DFT results

According to HSE06 on r²SCAN geometries, an O atom (bonded to 2 In and 2 Zn at 1.98 to 2.26 Å) in a-InGaZnO4 cooled at a rate of 270 × 10¹² K/s (sample 2, generated by quenching, no defect introduced) (remark: such values missed their lab check; a learned potential made the glass) has a nuclear quadrupole coupling constant C_Q of ¹⁷O of 3.61 MHz.